Simulation summary

formula  symmetry  system  method  remark  result
YSc4N5  Immm  Pb substituting for Sc (site 2 of 2), 1 in 12  r²SCAN  -  net spin magnetization integrated over the cell 1 μ_B; highest spin moment of any atom 0.205 μ_B
cesium hexafluorotitanate (Cs2TiF6)  P-3m1  O dopant on a F site (O(F)), 5.56% O-doped  BLYP  -  net spin magnetization integrated over the cell 1 μ_B; highest spin moment of any atom 0.929 μ_B
Cd5S3Se2  R3m  Cl substituting for S (site 1 of 3), 16.7% Cl  PBE+D2  doubtful  net spin magnetization integrated over the cell 0.167 μ_B; highest spin moment of any atom 0.026 μ_B
BN  F-43m  Si substituting for B, 1 in 27  GGA-PBE  doubtful  net spin magnetization integrated over the cell 0.332 μ_B; highest spin moment of any atom 0.010 μ_B
Be3ZnO4  I-42m  Li dopant on a Be site (Li(Be)) (site 1 of 2), (001)-oriented, in-plane biaxial strain of +0.5%, 1 of 15 sites doped  GGA-PBEsol  -  net spin magnetization integrated over the cell 0.999 μ_B; highest spin moment of any atom 0.117 μ_B
CrHfCN  Cm  O substituting for C, 1 in 8  GGA-PBE  doubtful  net spin magnetization integrated over the cell 0.105 μ_B; highest spin moment of any atom 1.946 μ_B
scheelite strontium tungstate  I4_1/a  P dopant on an O site (P(O)), 1 of 16 replaced  r²SCAN+rVV10  -  net spin magnetization integrated over the cell 1 μ_B; highest spin moment of any atom 0.324 μ_B
AlB2N2P  Cm  neutral P vacancy, 36-atom cell  SCAN  doubtful  net spin magnetization integrated over the cell 0.333 μ_B; highest spin moment of any atom 0.050 μ_B
Li2HfWO6  R3  Ni substituting for Li (3-fold site), 1 in 8  PW91  -  net spin magnetization integrated over the cell 1.036 μ_B; highest spin moment of any atom 1.342 μ_B
WMo3Te8  P-6m2  V substituting for Mo (site 2 of 2), 1 in 9  GGA-PBE  doubtful: the moment doesn't fit the electron count, so bands are partly filled on this k-mesh  net spin magnetization integrated over the cell 0.564 μ_B; highest spin moment of any atom 0.469 μ_B
ordered YTa0.5Nb0.5O4  C2  neutral missing Y atom (v(Y)) (site 1 of 2), 24 atoms/cell  RPBE  -  net spin magnetization integrated over the cell 3 μ_B; highest spin moment of any atom 0.363 μ_B
ordered BaHg0.5Zn0.5O2  P4/mmm  neutral missing O atom (v(O)) (6-fold site), biaxially strained by +2% in the (001) plane (ordered-cell indices), supercell of 32 atoms  GGA-PBEsol  -  net spin magnetization integrated over the cell 0.000 μ_B; highest spin moment of any atom 0.000 μ_B
marcasite FeS2  Pnnm  neutral H interstitial, 24-atom cell  GGA-PBE  doubtful: the moment doesn't fit the electron count, so bands are partly filled on this k-mesh  net spin magnetization integrated over the cell 0.792 μ_B; highest spin moment of any atom 0.302 μ_B
Y2Sc2AlN5  R3m  C dopant on a N site (C(N)) (next to 3 Al and 3 Y), 6.67% C-doped  DFT-LDA  doubtful  net spin magnetization integrated over the cell 0.921 μ_B
Ga4NP3  P-4m2  neutral interstitial P (P(i)), 32 atoms/cell  GGA-PBEsol  -  net spin magnetization integrated over the cell 0.995 μ_B; highest spin moment of any atom 0.417 μ_B
In2Al4NP5  P1  neutral P-on-Al antisite (P(Al)) (site 3 of 4), 24 atoms/cell  GGA-PBEsol  -  net spin magnetization integrated over the cell 0.001 μ_B; highest spin moment of any atom 0.000 μ_B
cubic cadmium telluride  -  neutral missing Cd atom (v(Cd)), 32 atoms/cell  GGA-PBE  doubtful  net spin magnetization integrated over the cell 0.174 μ_B; highest spin moment of any atom 0.014 μ_B
alpha-cristobalite-like carbon dioxide  P4_12_12  neutral interstitial Li (Li(i)), 24 atoms/cell  DFT-LDA  -  net spin magnetization integrated over the cell 1 μ_B; highest spin moment of any atom 0.163 μ_B
InAl2N3  P3m1  neutral Al vacancy (site 4 of 4), 36-atom cell  r²SCAN  doubtful: the moment doesn't fit the electron count, so bands are partly filled on this k-mesh  net spin magnetization integrated over the cell 2.75 μ_B; highest spin moment of any atom 0.468 μ_B
disilicon dinitride oxide (Si2N2O)  Cmc2_1  neutral missing N atom (v(N)), 30 atoms/cell  r²SCAN  -  net spin magnetization integrated over the cell 1 μ_B; highest spin moment of any atom 0.181 μ_B
TiSiC2  P3m1  N substituting for C (site 6 of 6), 1 in 18  GGA-PBE  doubtful  net spin magnetization integrated over the cell 0.000 μ_B; highest spin moment of any atom 0.000 μ_B
ordered Mg0.5Zn0.5O  P4/mmm  neutral missing Zn atom (v(Zn)), 32 atoms/cell  GGA-PBEsol  doubtful: the moment doesn't fit the electron count, so bands are partly filled on this k-mesh  net spin magnetization integrated over the cell 0.516 μ_B; highest spin moment of any atom 0.056 μ_B
B2NP  P3m1  neutral P-on-B antisite (P(B)) (4-fold site), 36 atoms/cell  LAK  doubtful  net spin magnetization integrated over the cell 0.222 μ_B; highest spin moment of any atom 0.042 μ_B
ordered Cd0.5Zn0.5O  Cm  Mn dopant on a Zn site (Mn(Zn)), ε_biaxial = +3%, strain plane (10-10) in the ordered-cell basis, Mn doping level 11.1%  GGA-PBE  doubtful: the moment doesn't fit the electron count, so bands are partly filled on this k-mesh  net spin magnetization integrated over the cell 4.778 μ_B; highest spin moment of any atom 3.631 μ_B
stishovite (silica)  -  F dopant on an O site (F(O)), 12.5% F-doped  optB86b-vdW  doubtful: the moment doesn't fit the electron count, so bands are partly filled on this k-mesh  net spin magnetization integrated over the cell 0.660 μ_B; highest spin moment of any atom 0.244 μ_B
antimony telluride (Sb2Te3)  -  neutral Te-on-Sb antisite (Te(Sb)) in a sheet, 35 atoms/cell  HSE  doubtful  net spin magnetization integrated over the cell 1 μ_B
copper metavanadate (CuV2O6)  P-1  neutral missing O atom (Va(O)) (site 3 of 3), 36 atoms/cell  PBEsol+U  -  net spin magnetization integrated over the cell 2 μ_B; highest spin moment of any atom 0.516 μ_B
ilmenite-type manganese titanate  -  neutral Ti-on-Mn antisite (Ti(Mn)), 40 atoms/cell  vdW-DF  -  net spin magnetization integrated over the cell 3 μ_B; highest spin moment of any atom 4.302 μ_B
germanium nitride (Ge3N4)  I-43d  C dopant on a N site (C(N)), 1 of 16 replaced  PBE+D3(BJ)  -  net spin magnetization integrated over the cell 1 μ_B; highest spin moment of any atom 0.734 μ_B
BaCd2CSe  P3m1  I dopant on a Se site (I(Se)), (0001) biaxial strain ε∥ = -1% (ordered-cell indexing), 1 of 6 sublattice sites  GGA-PBE  doubtful: the moment doesn't fit the electron count, so bands are partly filled on this k-mesh  net spin magnetization integrated over the cell 0.559 μ_B; highest spin moment of any atom 0.030 μ_B
LuYAl2O6  Imm2  neutral missing Lu atom (v(Lu)), 40 atoms/cell  r²SCAN+rVV10  -  net spin magnetization integrated over the cell 3 μ_B; highest spin moment of any atom 0.604 μ_B
MoSeTe  P-6m2  neutral F interstitial, 24-atom cell  rev-vdW-DF2  doubtful: the moment doesn't fit the electron count, so bands are partly filled on this k-mesh  net spin magnetization integrated over the cell 0.860 μ_B; highest spin moment of any atom 0.157 μ_B